Calculated properties

Crystal; Space group; System; Theory; Result
In4 Pd2 Rh1; I4/mmm; -; r2SCAN; "lattice constant a 6.374 Å; lattice constant c 6.576 Å"
anti-ReO3 cuprous nitride; -; gallium-for-copper substitution, 1 of 24 replaced; r2SCAN; "lattice constant a 3.791 Å; mean distance from the doped site to its 2 nearest neighbours 2.584 Å; change in volume per atom 0.181 %"
Au1 C1 Ir1 Sr2; P4/mmm; silicon-for-carbon substitution, 1 of 6 replaced; r2SCAN; "lattice constant a 5.560 Å; lattice constant c 3.929 Å; mean distance from the doped site to its 2 nearest neighbours 2.264 Å; change in volume per atom 5.132 %"
Ag5 Al2 Au5; C2/m; mercury-for-aluminum substitution, 1 of 6 replaced; r2SCAN; "lattice constant a 14.22 Å; lattice constant b 4.715 Å; lattice constant c 7.758 Å; mean distance from the doped site to its 10 nearest neighbours 2.932 Å; change in volume per atom 1.251 %"